First-principles data

SnGeO₄ (space group I4₁md), N_O, site multiplicity 8, Wyckoff letter b, coordinates 0, 0.19, 0.73 by HSE => trap level Et − Ev (0/-) 2.21 eV, trap depth Ec − Et (0/-) 0.85 eV
monoclinic ZrO2 (space group P21/c), Al on Zr's site next to Sc on Zr's site by HSE (remark: the host may rearrange around Al_Zr–Sc_Zr(0)) => trap level Et − Ev (0/2-) 1.35 eV, trap depth Ec − Et (0/2-) 3.86 eV